{"compound": "Si dangling bond (backed by two O and one Si) with added Br near the interface of SiO2 on Si(001) (model 2)", "system": "0.9 angstroms inside the SiO2 (amorphous) from interface 1", "method": "HSE", "remark": "one site in one model; a nearby site is lower; a lower state of another sort isn't counted; the site was built around H, so may be tight; a lower structure may be missing; its depth differs with its charge; not checked against measurements", "binding energy Eb referenced to an isolated Br atom, positive for a bound state, with the defect charge unchanged at 0 [eV]": 3.55}